Q: What does LAK on r2SCAN geometries give for a Zn atom (bonded to 4 O; 3.76 Å from the defect) at an O vacancy (charge 0; the missing O was bonded to 1 In and 2 Ga; nearest metals Ga at 1.4 Å, Ga at 1.5 Å, In at 2.3 Å, In at 3.3 Å and In at 3.7 Å) in non-crystalline InGaZnO$_4$ formed by cooling at 270 kelvin per picosecond (remark: such values missed their lab check; a learned potential made the glass; includes a lasting rearrangement of the glass)?
A: The C_Q (e²qQ/h) of ⁶⁷Zn is 24.4 MHz.